DFT results

PbCd2ZnSe4 (Cm), (010) surface, 4.2 Å film
functional: DFT (r2SCAN)
surface formation energy: 0.21 J/m²

Ti6PdSn (Pm-3), neutral Ti vacancy, 32-atom cell, from the pure elements
functional: r²SCAN-L
remark: doubtful: it includes the strain energy of another functional's geometry
formation enthalpy: 2.14 eV

InPd4Sb3, (010) film, about 11 Å thick (on the ordered crystal's own axes), with P for the outermost Sb
functional: mBEEF
electron work function: 5.07 eV

germanium(II) oxide (Imm2), 2D sheet, layer count 2
functional: HSE06+BSE
binding energy of the lowest zero-momentum exciton: 1.087 eV
lowest bright exciton energy: 2.662 eV

Ca2AgN (Cmcm)
functional: DFT (PBEsol)
average volume per atom: 19.6 Å3/atom

SiSSe (P21/c), 2D sheet, layer count 2
functional: r²SCAN+D3(BJ)
theoretical band gap: 3.22 eV

CaCu2Al2 (P4/nmm), (100) surface, 4.1 Å film
functional: DFT-LDA
electron work function: 3.74 eV

In2SnO5 (Cmcm), point defect Pb(In), 1 out of 8
functional: r²SCAN+SOC
remark: doubtful: it includes the strain energy of another functional's geometry
substitution energy: 2.91 eV

RbBa2TaO5 (Immm)
functional: DFT (PBEsol)
εs: 28.8

Zr2TiIr2RhIn3 (Amm2)
functional: DFT (r2SCAN)
average volume per atom: 18.2 Å3/atom

BeCdZnTe3 (11-20) surface (P3m1), 8.5 Å thick film
functional: hybrid DFT (HSE06)
mean NN distance: 2.547 Å
film thickness t from the outermost nuclear positions: 7.530 Å
smallest interatomic separation: 2.375 Å

PdSe6I2 (P-1), 2D sheet, thickness 1 layer
functional: HSE03
theoretical lowest direct bandgap: 2.049 eV

FeIrO4 (I41md), neutral point defect V(O) (next to 1 Fe and 2 Ir), 24-atom supercell, elemental reference states
functional: DFT (PBEsol)
formation enthalpy: 3.32 eV

Ni4GeSi (P4mm), Fe substituting for Ni (12-fold site), 1 in 16
functional: hybrid DFT (HSE06)
mean density of states in a window of roughly ±0.4 eV centred on EF: 0.228 states/eV per atom

La3CoBi (R-3m), point defect Si(Bi), 1 out of 7
functional: hybrid DFT (HSE06)
mean density of states in a window of roughly ±0.4 eV centred on EF: 0.704 states/eV per atom

Fr3Y2LuS6 (C2/m)
functional: HISS
harmonic mean of the directional hole effective masses: 0.678 mₑ
Hill shear modulus: 28.69 GPa
VRH-averaged elastic modulus E: 71.56 GPa
max. Γ phonon freq. (computed cell): 280.3 cm^-1
mixing energy relative to FrLuS2 and FrYS2 in the R-3m structure: 0.618 meV per atom
Poisson's ratio νH in the Hill approximation: 0.247

CaCo4In6 (100) surface (I-42m), 9.9 Å thick film
functional: DFT (PBEsol)
surface formation energy: 1.30 J/m²

Ge2PtS2Te2, neutral Pt vacancy in a sheet, 35-atom cell
functional: HISS
electron affinity (EA): 5.29 eV

titanium trisulphide (P21/m), point defect Mn(S) (site 1 of 3), 1 out of 24
functional: DD-PBE0
theoretical E_LUMO − E_HOMO: 0.297 eV
total spin magnetic moment of the cell: 3 μ_B
highest spin magnetic moment among all atomic sites: 3.898 μ_B

Ga3Al2P5 (Imm2)
functional: DFT (PBEsol)
average volume per atom: 20.3 Å3/atom

CaCu2Zn2 (I4/mmm)
functional: DFT (r2SCAN)
mean density of states in a window of roughly ±0.4 eV centred on EF: 0.440 states/eV per atom

MgHgS2 (Pmc21), (010) surface, 21.0 Å film
functional: hybrid DFT (HSE06)
theoretical band gap: 2.34 eV

RhZn15 (P312)
functional: DFT (PBEsol)
mean density of states in a window of roughly ±0.4 eV centred on EF: 0.238 states/eV per atom

Al2GaB3N6 (P31m), neutral point defect V(B), calculated in a cell of 36 atoms
functional: mBJ
theoretical widest gap in the density of states around EF: 3.170 eV
theoretical E_LUMO − E_HOMO: 0.449 eV

ScRhCoIn (F-43m)
functional: DFT (r2SCAN)
E_form: -0.53 eV per atom

Fe6Co3Pt2Ni (P4mm), point defect Cu(Co) (14-fold site), x_Cu = 8.33%
functional: DFT (r2SCAN)
mean density of states in a window of roughly ±0.4 eV centred on EF: 0.617 states/eV per atom
degree of spin polarisation around EF: -60.85 %
total spin magnetic moment of the cell: 100.2 μ_B
highest spin magnetic moment among all atomic sites: 3.341 μ_B

KAgRuF6 (P312), neutral point defect F(i), calculated in a cell of 27 atoms
functional: DFT (r2SCAN)
largest displacement magnitude among host-lattice atoms: 1.064 Å

CuSe2Br (P21/c)
functional: HSE06+D3(BJ)
theoretical widest gap in the density of states around EF: 1.939 eV
theoretical E_LUMO − E_HOMO: 1.939 eV

Pd3S4 (Fd-3m)
functional: HISS
mean density of states in a window of roughly ±0.4 eV centred on EF: 0.159 states/eV per atom

ordered Sn0.0625Ge0.6875Si0.25 (P1)
functional: hybrid DFT (HSE06)
mean density of states in a window of roughly ±0.4 eV centred on EF: 0.019 states/eV per atom

HMnCl3 (P-1)
functional: r²SCAN+rVV10
remark: not the ground state
highest spin magnetic moment among all atomic sites: 4.535 μ_B

HfNi2As2 (11-20) surface (P-3m1), 3.9 Å thick film
functional: PBEsol+DMFT
largest long-lived d-shell local moment in the paramagnetic state: 0.166 μ_B
largest equal-time local magnetic moment of any d shell: 1.016 μ_B
mass enhancement m*/m: 1.430